Calculated properties

hybrid DFT (HSE06) run on DyNaTe2 [R-3m] (remark: 4f levels left out) finished: calculated smallest direct band-gap energy E_g,dir = 2.98 eV, bandgap calculated with spin–orbit coupling (SOC) = 1.46 eV
hybrid DFT (HSE06) run on CsSbSe3 [Immm] finished: calculated smallest direct band-gap energy E_g,dir = 1.28 eV